Relaxed structures from a DFT study of a neutral Te atom on Ge's site in clean Ge(111)-2×2 with adatoms

They can include metastable forms and reference structures, such as a clean host or a free molecule. Learned potentials proposed many of the starting structures, and made any amorphous part.

A slab (Ge122H12Te), relaxed in r2SCAN+rVV10 with the first 36 atoms held:
135
Lattice="13.8573 0 0 6.9286 12.0007 0 0 0 30" pbc="T T F"
H 4.619 0 6
H 11.548 0 6
H 1.155 2 6
H 8.083 2 6
H 4.619 4 6
H 11.548 4 6
H 8.083 6 6
H 15.012 6 6
H 4.619 8.001 6
H 11.548 8.001 6
H 8.083 10.001 6
H 15.012 10.001 6
Ge 4.619 0 7.54
Ge 11.548 0 7.54
Ge 1.155 2 7.54
Ge 8.083 2 7.54
Ge 4.619 4 7.54
Ge 11.548 4 7.54
Ge 8.083 6 7.54
Ge 15.012 6 7.54
Ge 4.619 8.001 7.54
Ge 11.548 8.001 7.54
Ge 8.083 10.001 7.54
Ge 15.012 10.001 7.54
Ge 0 0 8.357
Ge 6.929 0 8.357
Ge 3.464 2 8.357
Ge 10.393 2 8.357
Ge 6.929 4 8.357
Ge 13.857 4 8.357
Ge 3.464 6 8.357
Ge 10.393 6 8.357
Ge 6.929 8.001 8.357
Ge 13.857 8.001 8.357
Ge 10.393 10.001 8.357
Ge 17.322 10.001 8.357
Ge 13.85 0.007 10.792
Ge 3.382 2.001 10.783
Ge 10.404 2 10.808
Ge 6.948 4.032 10.796
Ge 13.849 3.995 10.793
Ge 10.38 5.995 10.797
Ge 17.319 6.012 10.805
Ge 6.938 7.989 10.787
Ge 13.867 8.014 10.787
Ge 10.39 9.99 10.805
Ge 17.308 10.007 10.797
Ge 13.875 11.972 10.795
Ge 5.727 2.001 11.406
Ge 16.151 4.021 11.633
Ge 5.769 6.006 11.637
Ge 12.706 6.013 11.555
Ge 9.237 7.989 11.642
Ge 16.166 8.011 11.642
Ge 5.777 9.988 11.555
Ge 12.697 9.995 11.636
Ge 9.223 11.98 11.633
Ge 9.247 0.013 11.659
Ge 12.71 2 11.654
Ge 9.248 3.986 11.659
Te 5.936 1.998 14.029
Ge 12.778 6.042 13.97
Ge 5.844 9.955 13.97
Ge 2.258 0.007 14.088
Ge 12.694 2 14.114
Ge 16.119 3.991 14.088
Ge 9.329 4.066 14.117
Ge 5.806 6.02 14.095
Ge 9.265 7.972 14.101
Ge 16.192 8.028 14.1
Ge 12.735 9.982 14.094
Ge 16.257 11.934 14.116
Ge 4.552 4.085 14.942
Ge 11.655 4.107 14.87
Ge 15.019 6.033 14.884
Ge 4.657 8.039 14.883
Ge 11.589 7.959 14.879
Ge 8.086 9.964 14.881
Ge 11.477 11.913 14.94
Ge 18.582 11.892 14.87
Ge 14.991 1.999 14.975
Ge 8.097 5.996 14.985
Ge 15.025 10.004 14.984
Ge 8.881 2 15.318
Ge 11.595 4.091 17.322
Ge 14.897 6.005 17.336
Ge 11.584 7.91 17.333
Ge 18.511 8.087 17.336
Ge 7.965 9.997 17.334
Ge 18.523 11.909 17.322
Ge 4.635 0.072 17.391
Ge 10.347 1.999 17.387
Ge 14.985 2 17.449
Ge 4.636 3.93 17.394
Ge 7.852 2 17.516
Ge 8.079 5.997 17.461
Ge 15.008 10.003 17.46
Ge 17.289 6.024 17.767
Ge 10.36 9.973 17.753
Ge 13.844 0.001 18.308
Ge 3.418 2 18.323
Ge 13.846 3.999 18.307
Ge 10.384 5.993 18.311
Ge 6.917 7.988 18.3
Ge 13.846 8.012 18.3
Ge 17.312 10.005 18.312
Ge 6.879 4.059 18.386
Ge 13.808 11.941 18.386
Ge 10.317 2.008 20.025
Ge 10.369 10.011 20.14
Ge 17.299 6.012 20.157
Ge 3.61 2.007 20.827
Ge 13.731 4.112 20.802
Ge 10.518 5.967 20.809
Ge 13.743 7.846 20.802
Ge 6.815 8.158 20.802
Ge 17.445 10.043 20.81
Ge 20.652 11.894 20.802
Ge 6.848 0.127 20.876
Ge 6.844 3.88 20.876
Ge 9.314 0.174 21.338
Ge 12.465 2.003 21.286
Ge 9.309 3.834 21.341
Ge 16.182 4.099 21.312
Ge 5.64 6.014 21.346
Ge 16.191 7.932 21.312
Ge 9.265 8.077 21.293
Ge 12.569 9.991 21.332
Ge 9.249 11.912 21.301
Ge 12.675 5.984 22.037
Ge 19.602 10.017 22.038
Ge 5.747 2.001 22.071
Ge 17.277 6.021 22.743
Ge 10.348 9.982 22.722
Ge 10.394 2.004 22.899

A slab (Ge122H12Te), relaxed in r2SCAN+rVV10 with the first 36 atoms held:
135
Lattice="13.8573 0 0 6.9286 12.0007 0 0 0 30" pbc="T T F"
H 4.619 0 6
H 11.548 0 6
H 1.155 2 6
H 8.083 2 6
H 4.619 4 6
H 11.548 4 6
H 8.083 6 6
H 15.012 6 6
H 4.619 8.001 6
H 11.548 8.001 6
H 8.083 10.001 6
H 15.012 10.001 6
Ge 4.619 0 7.54
Ge 11.548 0 7.54
Ge 1.155 2 7.54
Ge 8.083 2 7.54
Ge 4.619 4 7.54
Ge 11.548 4 7.54
Ge 8.083 6 7.54
Ge 15.012 6 7.54
Ge 4.619 8.001 7.54
Ge 11.548 8.001 7.54
Ge 8.083 10.001 7.54
Ge 15.012 10.001 7.54
Ge 0 0 8.357
Ge 6.929 0 8.357
Ge 3.464 2 8.357
Ge 10.393 2 8.357
Ge 6.929 4 8.357
Ge 13.857 4 8.357
Ge 3.464 6 8.357
Ge 10.393 6 8.357
Ge 6.929 8.001 8.357
Ge 13.857 8.001 8.357
Ge 10.393 10.001 8.357
Ge 17.322 10.001 8.357
Ge 13.857 0.008 10.796
Ge 3.396 2 10.787
Ge 10.406 2 10.807
Ge 13.855 3.993 10.794
Ge 6.963 4.06 10.787
Ge 10.386 6.004 10.796
Ge 17.315 6.012 10.806
Ge 6.936 7.999 10.794
Ge 13.863 8.007 10.795
Ge 10.387 9.989 10.807
Ge 17.313 9.999 10.794
Ge 13.887 11.949 10.791
Ge 5.769 2.009 11.334
Ge 9.256 0.005 11.648
Ge 9.26 3.995 11.648
Ge 16.158 4.018 11.642
Ge 5.762 6.017 11.642
Ge 12.705 6.001 11.573
Ge 16.162 8.009 11.648
Ge 5.772 9.999 11.573
Ge 12.689 9.987 11.649
Ge 9.232 11.979 11.649
Ge 12.712 1.999 11.652
Ge 9.234 7.991 11.652
Te 5.778 1.992 13.987
Ge 12.708 5.996 13.995
Ge 5.774 9.993 13.995
Ge 12.71 1.992 14.112
Ge 9.285 4.046 14.108
Ge 16.107 3.998 14.101
Ge 5.805 6.051 14.101
Ge 9.241 7.99 14.112
Ge 16.163 8.007 14.105
Ge 12.726 9.942 14.11
Ge 9.175 11.982 14.109
Ge 16.205 11.951 14.109
Ge 11.603 4.031 14.907
Ge 14.964 6.018 14.899
Ge 11.564 7.936 14.909
Ge 18.484 8.051 14.899
Ge 8.028 9.968 14.907
Ge 18.523 11.954 14.908
Ge 8.297 2.001 15.024
Ge 15.004 1.992 14.995
Ge 4.531 4.153 14.992
Ge 8.094 6.003 14.995
Ge 15.017 9.991 14.998
Ge 11.439 11.814 15.026
Ge 4.665 0.071 17.447
Ge 7.998 1.995 17.445
Ge 4.665 3.92 17.427
Ge 11.591 4.078 17.357
Ge 14.911 5.998 17.352
Ge 11.592 7.923 17.358
Ge 4.672 8.087 17.352
Ge 7.995 10.001 17.357
Ge 18.522 11.923 17.358
Ge 15.001 1.992 17.471
Ge 8.096 6.006 17.471
Ge 15.019 9.988 17.473
Ge 10.413 1.998 17.806
Ge 17.31 6.02 17.776
Ge 10.384 9.983 17.808
Ge 13.859 3.99 18.322
Ge 10.394 5.999 18.335
Ge 6.936 7.994 18.323
Ge 13.858 8.002 18.329
Ge 17.32 10 18.328
Ge 6.929 11.999 18.335
Ge 3.432 1.998 18.359
Ge 6.946 4.027 18.358
Ge 13.877 11.966 18.368
Ge 10.377 2.005 20.21
Ge 3.465 6 20.166
Ge 10.396 10.017 20.212
Ge 13.766 4.124 20.823
Ge 10.535 6.003 20.837
Ge 13.759 7.878 20.831
Ge 6.869 8.141 20.824
Ge 17.478 10.023 20.83
Ge 6.858 11.877 20.837
Ge 6.861 0.115 20.868
Ge 3.616 1.983 20.861
Ge 6.866 3.86 20.86
Ge 16.218 4.094 21.335
Ge 5.667 6.004 21.335
Ge 16.214 7.917 21.324
Ge 9.305 0.115 21.406
Ge 12.575 1.995 21.38
Ge 9.311 3.892 21.409
Ge 9.307 8.11 21.385
Ge 12.568 10 21.411
Ge 9.296 11.882 21.414
Ge 12.7 5.995 22.044
Ge 5.78 10 22.044
Ge 5.778 1.993 22.066
Ge 17.314 6.013 22.767
Ge 10.412 1.999 22.918
Ge 10.384 9.983 22.93

A slab (Ge122H12Te, net moment 2 μB), relaxed in r2SCAN+rVV10 with the first 36 atoms held:
135
Lattice="13.8573 0 0 6.9286 12.0007 0 0 0 30" pbc="T T F"
H 4.619 0 6
H 11.548 0 6
H 1.155 2 6
H 8.083 2 6
H 4.619 4 6
H 11.548 4 6
H 8.083 6 6
H 15.012 6 6
H 4.619 8.001 6
H 11.548 8.001 6
H 8.083 10.001 6
H 15.012 10.001 6
Ge 4.619 0 7.54
Ge 11.548 0 7.54
Ge 1.155 2 7.54
Ge 8.083 2 7.54
Ge 4.619 4 7.54
Ge 11.548 4 7.54
Ge 8.083 6 7.54
Ge 15.012 6 7.54
Ge 4.619 8.001 7.54
Ge 11.548 8.001 7.54
Ge 8.083 10.001 7.54
Ge 15.012 10.001 7.54
Ge 0 0 8.357
Ge 6.929 0 8.357
Ge 3.464 2 8.357
Ge 10.393 2 8.357
Ge 6.929 4 8.357
Ge 13.857 4 8.357
Ge 3.464 6 8.357
Ge 10.393 6 8.357
Ge 6.929 8.001 8.357
Ge 13.857 8.001 8.357
Ge 10.393 10.001 8.357
Ge 17.322 10.001 8.357
Ge 13.858 0.007 10.796
Ge 3.394 2 10.788
Ge 10.407 1.999 10.807
Ge 13.855 3.992 10.793
Ge 6.965 4.061 10.788
Ge 10.386 6.004 10.796
Ge 17.315 6.012 10.806
Ge 6.937 7.999 10.793
Ge 13.863 8.007 10.794
Ge 10.387 9.988 10.807
Ge 17.313 9.998 10.794
Ge 13.888 11.948 10.792
Ge 5.769 2.009 11.335
Ge 16.157 4.019 11.642
Ge 5.763 6.018 11.643
Ge 12.706 6 11.57
Ge 16.162 8.009 11.649
Ge 5.772 9.998 11.57
Ge 9.232 11.978 11.65
Ge 9.257 0.004 11.65
Ge 12.712 1.998 11.653
Ge 9.261 3.994 11.651
Ge 9.235 7.991 11.653
Ge 12.689 9.986 11.651
Te 5.779 1.993 13.982
Ge 12.71 5.993 13.991
Ge 5.777 9.991 13.991
Ge 12.707 1.992 14.113
Ge 9.282 4.048 14.112
Ge 16.107 3.996 14.101
Ge 5.808 6.051 14.101
Ge 9.243 7.992 14.113
Ge 16.164 8.006 14.107
Ge 12.728 9.943 14.112
Ge 9.175 11.987 14.111
Ge 16.205 11.951 14.112
Ge 11.602 4.034 14.908
Ge 14.966 6.018 14.901
Ge 11.566 7.933 14.908
Ge 18.485 8.049 14.901
Ge 8.028 9.97 14.907
Ge 18.526 11.951 14.908
Ge 8.297 2.001 15.031
Ge 15.001 1.993 14.999
Ge 4.532 4.151 14.988
Ge 8.095 6.006 15
Ge 15.018 9.99 15.001
Ge 11.442 11.818 15.029
Ge 4.665 0.073 17.449
Ge 4.666 3.919 17.427
Ge 11.587 4.08 17.356
Ge 14.907 5.999 17.356
Ge 11.591 7.922 17.357
Ge 4.673 8.091 17.356
Ge 7.994 10.007 17.356
Ge 18.522 11.924 17.357
Ge 7.996 1.997 17.45
Ge 14.995 1.996 17.475
Ge 8.096 6.013 17.475
Ge 15.018 9.99 17.476
Ge 10.411 1.999 17.801
Ge 17.31 6.022 17.776
Ge 10.385 9.984 17.801
Ge -0.002 -0.001 18.341
Ge 13.853 3.993 18.329
Ge 10.395 6.001 18.341
Ge 6.937 8.001 18.328
Ge 13.856 8.004 18.332
Ge 17.32 10.004 18.332
Ge 3.428 2 18.359
Ge 6.947 4.032 18.359
Ge 13.876 11.967 18.376
Ge 10.378 2.01 20.203
Ge 17.316 6.006 20.161
Ge 10.394 10.019 20.203
Ge 13.752 4.123 20.833
Ge 10.53 6.006 20.844
Ge 13.75 7.883 20.835
Ge 6.875 8.153 20.832
Ge 17.477 10.034 20.835
Ge 20.712 11.885 20.844
Ge 6.863 0.115 20.879
Ge 3.613 1.978 20.863
Ge 6.874 3.861 20.863
Ge 16.209 4.091 21.325
Ge 5.674 6.009 21.323
Ge 16.209 7.927 21.32
Ge 9.31 0.131 21.414
Ge 12.556 1.994 21.395
Ge 9.319 3.886 21.417
Ge 9.316 8.125 21.394
Ge 12.553 10.004 21.415
Ge 9.297 11.873 21.417
Ge 5.776 1.998 22.065
Ge 12.696 6 22.051
Ge 5.777 10.006 22.051
Ge 17.316 6.013 22.737
Ge 10.406 2.002 22.953
Ge 10.384 9.99 22.953
